Calculated properties

Compound	Space group	Case	Theory	Remark	ΘD (elastic) [K]
Y2RuNiGe4	Amm2	-	DFT-PBEsol	-	263.1
Al4PAs3	Amm2	in the Ga4PAs3 lattice	DFT (r2SCAN)	-	437.3
SrGe2Te3	P-3m1	-	hybrid DFT (HSE06)	-	252.1
BePbPSb	Cc	-	DFT-PBEsol	-	248.9
Ca2CoO3	C2/m	-	PET-OMat-S (machine-learned potential)	not the ground state	539.8
NbNiMo4	Cmmm	in the NbWMo4 lattice	hybrid DFT (HSE06)	-	333.7
Ga2Al4P3As3	P3m1	-	DFT-PBEsol	-	408.1
Sc2SbSe	Pmmn	-	DFT (r2SCAN)	-	352.4
CsRbLiSb	P21/m	-	AM05	-	130.3
Sr3As2	Fdd2	-	PET-OMat-S (machine-learned potential)	-	181.6
Rb2MgCl2Br2	I4/mmm	-	DFT-PBEsol	-	181.8
RbKPb2Sb2	P3m1	-	DFT-PBEsol	-	137.1